Computed values

1. low-density a-InGaZnO4 (ρ = 4.75 g/cm³), In atom (neighbours O at 2.03, 2.08, 2.10 and 2.44 Å; H at 1.78 Å; nearest metal Zn at 2.90 Å; 1.78 Å from the defect) at an O vacancy holding one H (charge +1; as H on metal; the missing O was bonded to 1 In, 1 Ga and 1 Zn; nearest metals Zn at 1.8 Å, Ga at 2.2 Å, In at 2.2 Å, Ga at 3.2 Å and Zn at 3.7 Å): LAK on r2SCAN geometries (remark: such values missed their lab check, which had only other elements; a learned potential made the glass) ¹¹⁵In C_Q -231 MHz, quadrupole asymmetry parameter η 0.52